{"formula": "reaction [Hf(H3SiO4)2(OH)2(H2O)2](aq) ⇌ [Hf(H3SiO4)2(OH)3(H2O)]⁻(aq) + H⁺(aq)", "case": "ligand, in any protonation state: silicate", "xc": "r2SCAN-D4/SMD//B3LYP-D4 with no outer waters and a literature proton hydration energy", "remark": "the same calculation in ωB97M-V/SMD missed its lab check; the method's mean absolute error on like measurements is 4.0 log units", "pK_a at 25 °C": 6.6}
{"formula": "H transfer from adsorbed N2H4 to adsorbed acac, giving Hacac* + NH2NH*, on Rh(100)", "case": "Hacac: acetylacetone (enol), acac: acetylacetonate", "xc": "rev-vdW-DF2", "remark": "not checked against measurements", "reaction energy E_rxn, non-interacting separate adsorbates [eV]": -0.42}
{"formula": "an O vacancy near the interface of amorphous Al2O3 on amorphous SiO2", "case": "6.1 Å into the amorphous SiO2 from interface 1, total charge 0, reaction: among the atoms of Si-Si + a free H atom, a step that forms Si-H", "xc": "RPBE", "remark": "one path at one site in one model; a more direct path may be much lower; may include a change elsewhere in the stack; not checked against measurements", "reverse energy barrier [eV]": 3.20}
{"formula": "otherwise H-saturated Si(110) surface", "case": "those unreacted Si-H bonds that were held in place (7 per cell) around the step SiHCl3(g) → SiHCl2* + Cl* (at two bonded surface atoms (bare Si and bare Si)), 1.3 nm² cell", "xc": "finite-field PBEsol", "remark": "not checked against measurements; the product may have lower forms; each bond is taken as a local mode", "combined infrared band strength of their stretches following the step, for polarisation normal to the surface [km/mol]": 31}